scandium trialuminide (Al3Sc) (Pm-3m, cubic), L12 structure, in compression along [111], other stresses relaxed by RPBE -> true stress in compression at 0.8% strain 1.37 GPa, true stress in compression at 2% strain 3.51 GPa, true stress in compression at 4% strain 7.27 GPa, true stress in compression at 6% strain 11.3 GPa, true stress in compression at 8% strain 15.9 GPa, true stress in compression at 10% strain 21.0 GPa
gallium monophosphide (GaP) (F-43m, cubic), interstitial Ni at the Ga core of the 60° perfect dislocation, Burgers vector 1/2⟨110⟩, line along ⟨110⟩, glide plane (111), core structure: glide set, with a 5/7 ring and a single period, one defect per 15.4 Å of line by r²SCAN (remark: this method missed its lab check in Si) -> binding energy to the dislocation (positive = attractive) at a Fermi level 0.22 eV above the VBM 0.76 eV, binding energy to the dislocation (positive = attractive) at a Fermi level 1.11 eV above the VBM 0.97 eV